Computed values

According to HSE, Zn₃MgS₂Te₂ (No. 6) has an energy of formation of -0.83 eV/atom.